DFT results

PBEsol gives a neutral Sc vacancy in ScInGaN3 [C2/m] (24-atom cell) a calculated largest eigenvalue gap in the neighborhood of the Fermi level of 1.567 eV and a calculated E_LUMO − E_HOMO of 0.000 eV. HISS gives Cd3SSe2 [Cc, #9] a calculated E_gap of 2.05 eV. PBEsol predicts that Ga8Ni3Ca3 [P-1, #2] has a N(E) within ~0.4 eV of E_F of 0.365 states/eV per atom. r²SCAN predicts that W2Ir3Co3 [Amm2] has a net spin magnetic moment per cell of 11.81 μ_B and a largest atomic spin magnetic moment of 1.307 μ_B. HSE06 predicts that substitutional Li on the Ta site in GaTa2C MAX phase (1/16 substitution) has a substitution energy of 1.28 eV. LDA gives a film, in (11-20) orientation, of GaAuZr (ca. 9 Å thick, outermost gold exchanged for copper) a N(E) within ~0.2 eV of E_F of 0.920 states/eV per atom. HSE06 predicts that a neutral Pd antisite on the Sc site in Pd3Sc3Mg2 [P63/mcm, #193] (calculated in a cell of 32 atoms) has a N(E) within ~0.4 eV of E_F of 0.545 states/eV per atom. SevenNet-0 (machine-learned potential) predicts that Ti2Cs2Te3Se [P1, #1] has a S-wave velocity of the polycrystalline material of 0.863 km s⁻¹ and an elastic Debye temperature θ_D of 83.20 K. HISS predicts that a freestanding sheet of SnAsTe3 has a WF of 5.11 eV. r²SCAN gives a neutral Al vacancy (site 2 of 3) in ordered AlP0.4Sb0.6 [I-4m2, #119] (50-atom simulation cell, with respect to the elemental phases) an E_f of 2.51 eV. r²SCAN gives substitutional Ga on the In site in damiaoite (In2Pt) (1/16 substitution) a substitution energy of 0.19 eV. HSE06 gives a film, in (101) orientation, of Cu3AgPd2 (~8 Å slab cut parallel to the {310} planes of the cubic parent structure) a N(E) within ~0.2 eV of E_F of 0.202 states/eV per atom. rVV10 predicts that a neutral W vacancy (site 2 of 4) in MoW4S7Se3 [Cm, #8] (calculated in a cell of 30 atoms) (remark: doubtful) has a net spin magnetic moment per cell of 0.220 μ_B and a largest atomic spin magnetic moment of 0.034 μ_B. SG4 gives the neutral F self-interstitial in Ti2CF2 MXene (calculated in a cell of 35 atoms) a N(E) within ~0.4 eV of E_F of 0.319 states/eV per atom. PBEsol gives InAg [P21/m, #11] a N(E) within ~0.2 eV of E_F of 0.298 states/eV per atom and an avg. Fermi velocity v_F of 10.88 10⁵ m/s. PBEsol+DMFT gives the (100) surface of Al2CoMn2B2 [Cmmm, #65] (slab thickness = 4.3 Å) a maximum long-time d-shell magnetic moment in the paramagnetic phase of 2.947 μ_B and a highest instantaneous on-site magnetic moment of the d electrons of 3.256 μ_B. HSE06 predicts that the (010) surface of RuMo2V3 [Cmmm, #65] (slab thickness = 19.2 Å) has a WF of 4.55 eV. HSE06 gives GaAlFe6Si4 [P6/mmm, #191] a net spin moment of 1.02 μB per atom. r²SCAN gives a neutral Zn antisite on the Ga site in Ga2ZnY [P4/mmm, #123] (calculated in a cell of 32 atoms) a N(E) within ~0.4 eV of E_F of 0.337 states/eV per atom. PBEsol predicts that LuOF [R-3m] has a calculated E_gap of 5.06 eV. HSE06 gives the (11-20) surface of InNi2CoSb [P-6m2, #187] (slab thickness = 4.1 Å) a WF of 4.46 eV. rev-vdW-DF2 predicts that Cd substituting for Al in Ti2TaAlC2 [P-3m1] (12.5% Cd) has a N(E) within ~0.4 eV of E_F of 0.357 states/eV per atom. PBEsol gives a neutral S vacancy (next to 1 Cd and 3 Zn) in Zn3CdS3Se [Amm2, #38] (calculated in a cell of 32 atoms) a calculated largest eigenvalue gap in the neighborhood of the Fermi level of 1.524 eV and a calculated E_LUMO − E_HOMO of 1.524 eV. HSE06 gives the (11-20) surface of AgW6 [R-3, #148] (slab thickness = 11.9 Å) (remark: doubtful: it includes the strain energy of another functional's geometry) a surface energy per unit area of 4.41 J m⁻².